Simulation summary

- PbO, atomically thin sheet, uniaxial strain of +2% parallel to the shortest primitive vector: rev-vdW-DF2 (remark: doubtful: the result may have an error that comes from the set-up or the analysis) uniaxial membrane stress (negative in compression) 0.834 N/m
- Fe2SSe, sheet, -1.5% uniaxial strain along a shortest lattice vector: PBE uniaxial membrane stress (negative in compression) -0.072 N/m